DFT results

Q: What does r2SCAN meta-GGA give for SnO₂:Ta (P42/mnm, 6.25% of the Sn sublattice, [Ta] = 1.7×10²¹ cm⁻³) (periodic array of neutral dopants, at the undoped r2SCAN lattice, no spin-orbit coupling) (remark: not checked against measurements; one dopant per cell can't show mixed charge states)?
A: The free-electron-to-donor ratio n/N_D is 1.

Task: estimate the r2SCAN meta-GGA result for arsenic-doped 4H-SiC (P6_3mc) with [As_C] = 3.8×10²⁰ cm⁻³ (0.781% of that sublattice) (periodic array of neutral dopants, site beside 4 Si (hexagonal), at the undoped r2SCAN lattice, site symmetry 3m, no spin-orbit coupling) (remark: not checked against measurements; another form is close in energy, and other methods may prefer it).
Answer: free-electron-to-donor ratio n/N_D 1

Q: What does r2SCAN meta-GGA give for InGaZnO₄ (space group R3m) doped with 1.4×10²¹ cm⁻³ Ti on 11.1% of the Ga sites (crystal with Ga and Zn in separate layers, periodic array of neutral dopants, at the undoped r2SCAN lattice, no spin-orbit coupling) (remark: not checked against measurements; one dopant per cell can't show mixed charge states)?
A: The free-electron-to-donor ratio n/N_D is 1.

Q: What does TASK on r2SCAN geometries give for SnO₂:Cl (P42/mnm, 3.12% of the O sublattice, [Cl] = 1.7×10²¹ cm⁻³) (periodic array of neutral dopants, at the undoped r2SCAN lattice, site symmetry mm2, no spin-orbit coupling) (remark: not checked against measurements; another form is close in energy, and other methods may prefer it)?
A: The free-electron-to-donor ratio n/N_D is 1.

Task: estimate the LAK on r2SCAN geometries result for P-4m2 Si₃Ge with 2.5×10²⁰ As atoms/cm³ occupying 0.694% of the Si positions (ordered alloy, periodic array of neutral dopants, site beside 2 Si and 2 Ge, at the undoped r2SCAN lattice, site symmetry mm2, no spin-orbit coupling) (remark: not checked against measurements; another form is close in energy, and other methods may prefer it).
Answer: free-electron-to-donor ratio n/N_D 1

Task: estimate the TASK on r2SCAN geometries result for Fd-3m Ge_(1−x)P_x with x = 1.56% (6.8×10²⁰ substitutional P atoms per cm³) (periodic array of neutral dopants, at the undoped r2SCAN lattice, no spin-orbit coupling, conduction band edge taken at L) (remark: not checked against measurements).
Answer: free-electron-to-donor ratio n/N_D 1

Task: estimate the HSE06 on r2SCAN geometries result for Sn-doped GaN (P63mc, 6.25% of Ga sites substituted, 2.7×10²¹ cm⁻³) (periodic array of neutral dopants, at the undoped r2SCAN lattice, no spin-orbit coupling) (remark: not checked against measurements).
Answer: free-electron-to-donor ratio n/N_D 1 and calculated E_g (undoped host) 3.199 eV

Task: estimate the HSE06 on r2SCAN geometries result for GaAs (space group F-43m) doped with 6.9×10²⁰ cm⁻³ Ge occupying 3.12% of the Ga sublattice (periodic array of neutral dopants, at the undoped r2SCAN lattice, no spin-orbit coupling) (remark: not checked against measurements; one dopant per cell can't show mixed charge states).
Answer: free-electron-to-donor ratio n/N_D 1